{"compound": "Ba2AlBiO6", "space_group": "#225", "method": "SevenNet-0 (machine-learned potential)", "lowest zone-centre optic mode frequency (negative when imaginary) [1/cm]": 117.4}
{"compound": "Mo3Al3Co2", "space_group": "#25", "method": "MACE-MPA-0 (machine-learned potential)", "lowest zone-centre optic mode frequency (negative when imaginary) [1/cm]": -81.87}
{"compound": "AlIrNiGa", "space_group": "#216", "method": "DFT-PBEsol", "lowest zone-centre optic mode frequency (negative when imaginary) [1/cm]": 134.5}
{"compound": "WCo2Pt", "space_group": "P4/mmm", "method": "SevenNet-0 (machine-learned potential)", "lowest zone-centre optic mode frequency (negative when imaginary) [1/cm]": 61.16}
{"compound": "Cd3Be2Se4Te", "space_group": "#160", "method": "DFT-PBEsol", "lowest zone-centre optic mode frequency (negative when imaginary) [1/cm]": 24.03}
{"compound": "ZnAl4P4S", "space_group": "#160", "method": "SevenNet-0 (machine-learned potential)", "lowest zone-centre optic mode frequency (negative when imaginary) [1/cm]": 56.34}
{"compound": "LiZrIrSn", "space_group": "#216", "method": "DFT (LDA)", "lowest zone-centre optic mode frequency (negative when imaginary) [1/cm]": 158.6}
{"compound": "hcp tin", "space_group": "#194", "method": "DFT-r2SCAN", "lowest zone-centre optic mode frequency (negative when imaginary) [1/cm]": 18.98}
{"compound": "AuCuZn2", "space_group": "#59", "system": "(001) biaxial strain, ε∥ = -2.4%, ε⊥ = 0", "method": "DFT-r2SCAN", "lowest zone-centre optic mode frequency (negative when imaginary) [1/cm]": 70.46}
{"compound": "MoTa2Se4", "space_group": "C2/m", "method": "PET-OMat-S (machine-learned potential)", "lowest zone-centre optic mode frequency (negative when imaginary) [1/cm]": 82.87}
{"compound": "RuNi6Cu", "space_group": "P4/mmm", "method": "MACE-MPA-0 (machine-learned potential)", "lowest zone-centre optic mode frequency (negative when imaginary) [1/cm]": 131.5}
{"compound": "Co3Ni", "space_group": "P4/mmm", "method": "DFT-PBEsol", "lowest zone-centre optic mode frequency (negative when imaginary) [1/cm]": 160.1}